Calculated properties

Calculations on interstitial Mo (Moᵢ) in powellite (calcium molybdenum oxide) with r2SCAN with HSE06 band edges (remark: further charges may be stable) yield a (+4/+3) level relative to the valence band maximum of 1.44 eV, a (+4/+3) level's depth below the conduction band minimum of 3.45 eV, a (+3/+2) level relative to the valence band maximum of 2.05 eV, a (+3/+2) level's depth below the conduction band minimum of 2.83 eV, a (+2/+1) level relative to the valence band maximum of 3.04 eV and a (+2/+1) level's depth below the conduction band minimum of 1.85 eV. With DD-RSH-CAM, we obtain for a Ge-on-P substitution (Ge_P) in zinc tetraphosphide (No. 92) (on the 8b lattice site at 0.07, 0.68, 0.8) an acceptor ionization energy (0/-1) of 0.01 eV and a (0/-1) level's depth below the conduction band minimum of 1.49 eV. With r2SCAN with HSE06 band edges, we obtain for a Sn-on-As substitution (Sn_As) in Ti₂Ir₂BiAs (No. 6) (on the 1b lattice site at 0.62, 0.5, 0.39) an acceptor ionization energy (0/-1) of 0.01 eV and a (0/-1) level's depth below the conduction band minimum of 1.23 eV. With hybrid DFT (HSE06), we obtain for a vacant Sb site (Va_Sb) in ordered In₀.₅Al₀.₅Sb (No. 122) a (+3/+1) level relative to the valence band maximum of 0.04 eV, a (+3/+1) level's depth below the conduction band minimum of 1.29 eV, a (+1/-1) level relative to the valence band maximum of 0.75 eV, a (+1/-1) level's depth below the conduction band minimum of 0.58 eV, a (-1/-3) level relative to the valence band maximum of 1.19 eV and a (-1/-3) level's depth below the conduction band minimum of 0.14 eV. With DFT (r2SCAN), we obtain for the Ge-N pair (Ge_Si–N_Si) in elemental silicon a (+1/0) level relative to the valence band maximum of 0.04 eV and an acceptor ionization energy (0/-1) of 0.63 eV. Calculations on a Li-on-Hg substitution (Li_Hg) in Hg₂P₂O₇·2H₂O (No. 2) (Wyckoff 2i, at 0.19 0.23 0.02 in direct coordinates) with hybrid DFT (HSE06) (remark: further charges may be stable) yield an acceptor ionization energy (0/-1) of 0.66 eV and a (0/-1) level's depth below the conduction band minimum of 3.11 eV. With hybrid DFT (HSE06), we obtain for a vacant Ca site (Va_Ca) in CaAgBi (No. 186) an acceptor ionization energy (0/-1) of 0.00 eV, a (0/-1) level's depth below the conduction band minimum of 0.13 eV, a (-1/-2) level relative to the valence band maximum of 0.02 eV and a (-1/-2) level's depth below the conduction band minimum of 0.11 eV. Calculations on a Li-on-Sr substitution (Li_Sr) in Sr₂Pt(OH)₈ (No. 14) with r2SCAN with HSE06 band edges (remark: further charges may be stable) yield an acceptor ionization energy (0/-1) of 1.50 eV and a (0/-1) level's depth below the conduction band minimum of 3.07 eV.